Computed values

Q: What does DFT (r2SCAN) give for monoclinic Nb₁₅O₃₇ (space group C2/m)?
A: The bulk modulus K is 167 GPa.